formula, space group, system, theory, remark, result
reactant complex of the gas-phase abstraction TaH3Cp2 + H → TaH2Cp2 + H2, -, 2S+1 = 2, ωB97X-D3(BJ), -, entropy relative to the separated reactants at 298 K and 1 bar -63.7 J/(mol K); Hirshfeld partial charge summed over the first reactant's atoms -0.02 e; net spin population (α − β) on the first reactant moiety 0.04
amorphous Al2O3 with 7.2 OH per nm², -, "bis(ethylbenzene)molybdenum adsorbed on a full inhibitor layer of butylphosphonic acid (bound by BuPO3H2 + OH* → PC4H10O3* + H2O; 5.4 per nm²), 1.11 nm² cell, gas at 10 Pa", transition-state theory on rev-vdW-DF2//r²SCAN+rVV10, not checked against measurements; crowded by its periodic images; one patch of a glass that a learned potential made; the reference layer relaxed to a lower form; the slab has a lower form; with estimated vibrations, "log10 θeq of the intact molecule at 250 °C, neglecting reactions -8.7"
CuAu-type InGaAs2, -, "(H_{i}–C_{As}) defect complex, In and Ga in alternate (001) planes (the real alloy is mostly random), charge 0, atom: As with 2 Ga at 2.41 to 2.51 Å and 2 In at 2.65 to 2.66 Å, 3.4 Å from the defect", PBEsol ΔSCF on r²SCAN geometries, such values missed their lab check; one k-point can split like atoms by about 0.3 eV, ΔBE(As 3d) vs. defect-free bulk 0.18 eV
CaNiIn2, "Cmcm, #63", "r2SCAN cell and atomic positions, with b > c > a", HSE, -, average carrier speed at the Fermi level 7.70 ×10⁵ m/s
Ge–H bond rupture in aqueous medium with F⁻ as the etching species (SiGe represented by the cluster Ge(GeH3)2(SiH3)–H), -, "microsolvated by 3 additional H2O, c(etchant) = 1 mol/L, direct path without an adduct", B3LYP-D4/C-PCM, this method missed its lab check; ωB97M-V's barriers for Ge and SiGe are far above those from measured etch rates, ΔG at 25 °C from the lower to the upper of the two points defining the ωB97M-V barrier 171.2 kJ mol⁻¹
amorphous In-Ga-Zn oxide (In:Ga:Zn = 3:1:1), -, "O atom (bonded to 1 In and 3 Zn; 2.69 Å from the defect) at an O vacancy holding two H (charge +2; as one H on metal and a hydroxyl; the missing O was bonded to 1 In and 3 Zn; nearest metals In at 2.0 Å, Zn at 2.1 Å, Zn at 2.3 Å, Zn at 2.8 Å and Zn at 3.1 Å)", HSE06 on r²SCAN geometries, such values missed their lab check; a learned potential made the glass, C_Q(¹⁷O) 1.96 MHz
(CO)_Se in free-standing monolayer 2H-WSe2, -, -, r²SCAN+rVV10, -, favoured charge state q for EF in the middle of the gap 0.00 e
decomposition of chemisorbed or physisorbed Ir(CH2CHCH2)3 to surface-bound Ir(CH2CHCH2)2(CH2CHCH) and H on Al/Ir-terminated IrAl(110), -, -, harmonic transition-state theory on RPBE//rev-vdW-DF2, "the barrier may be too low, as DFT didn't follow the whole path", "lg(k_rev/s⁻¹) at 300 °C, site-normalised, unit coverages -2.9; log₁₀ of the surface reaction probability per collision from the gas phase at 300 °C -11.8"
clean ruthenium (0001) surface, -, "(cyclopentadienyl)tris(dimethylamido)hafnium adsorbed on a full inhibitor layer of trimethylamine (bound by NMe3 → C3H8N* + ½ H2; 3.2 per nm²), less one molecule per cell,, 10 Pa gas pressure, 1.57 nm² cell", transition-state theory on rev-vdW-DF2//r²SCAN+rVV10, not checked against measurements; with estimated vibrations, "log10 θeq of the intact molecule at 250 °C, neglecting reactions -7.7"
fragmentation of adsorbed SiHN(CH3)2 into N(CH3)2 and SiH adspecies on Si-terminated t-WSi2(112), -, -, harmonic transition-state theory on r²SCAN+rVV10//rev-vdW-DF2, the same calculation in rev-vdW-DF2 missed its lab check on barriers; the surface itself rearranges, "log10(k1/s⁻¹), forward step, T = 200 °C 12.1; log10(k1/s⁻¹), forward step, T = 300 °C 12.2; log10(k1/s⁻¹), forward step, T = 400 °C 12.4"
MgO, "Fm-3m, #225", "Cd_{Mg}, lowest-energy structure taken separately for each charge", HSE, the supercell may bias an open shell's anisotropy; not checked against measurements, "ε(+1/0) − E_VBM at ΔV/V = -1.5% (hydrostatic) 0.305 eV; ε(+1/0) − E_VBM at ΔV/V = +1.5% (hydrostatic) 0.291 eV; (+1/0) transition level above the valence band maximum under -2% biaxial (001) in-plane strain, for the lowest-energy orientation 0.352 eV; (+1/0) transition level above the valence band maximum under +2% biaxial (001) in-plane strain, for the lowest-energy orientation 0.308 eV; thermodynamic transition level (+1/0) relative to the valence band maximum, uniaxial stress along [110] giving -1% strain, energetically preferred orientation 0.289 eV; thermodynamic transition level (+1/0) relative to the valence band maximum, uniaxial stress along [110] giving +1% strain, energetically preferred orientation 0.260 eV"
rutile SnO2, -, "Al_{Sn}, charge 0, spin 1/2, about C2v symmetry, nucleus: Sn with 6 O at 2.06 to 2.09 Å, 4.86 Å from the atom with the most spin, mean of 4 alike", HSE, the isotropic part lacks core polarization, a_iso(¹¹⁹Sn) 11.4 MHz; axial hyperfine parameter b(¹¹⁹Sn) in A∥ = a + 2b -0.59 MHz
gas-phase dissociative ionization e⁻ + Ru(CO)3(PMe3) → Ru(CO)3 + PMe3⁺ + 2 e⁻, -, -, r²SCAN-D4//ωB97X-D3(BJ), not checked against measurements, 0 K thermochemical limit for the reaction 9.75 eV
gaseous Si(NMe2)(OMe)3, -, name: (dimethylamino)trimethoxysilane, ωB97M-V//ωB97X-D3(BJ), not checked against measurements, IE_v 8.43 eV; first adiabatic ionization energy 7.69 eV
gas-phase reaction GaF3(PH3) → GaF3 + PH3, -, -, CCSD(T)//PBE0-D3(BJ), -, bond dissociation enthalpy (BDE) at 298 K 83.7 kJ mol⁻¹
"amorphous multicomponent oxide with In, Ga and Zn cations in a mole ratio of 1:1:2", -, "O atom (bonded to 2 Ga and 1 Zn; 3.46 Å from the defect) at an O vacancy (charge +2; the missing O was bonded to 2 Ga and 1 Zn; nearest metals Zn at 1.9 Å, Ga at 2.2 Å, Zn at 2.5 Å, Zn at 2.6 Å and Ga at 2.9 Å)", LAK on r²SCAN geometries, such values missed their lab check; a learned potential made the glass; includes a lasting rearrangement of the glass, C_Q(¹⁷O) 5.12 MHz